compound	space group	case	method	formation enthalpy [eV]
In4Ga4Se7Te	P1, no. 1	neutral indium vacancy (V_In) (site 2 of 4), 32-atom cell, chemical potentials of the pure elements	rVV10	2.39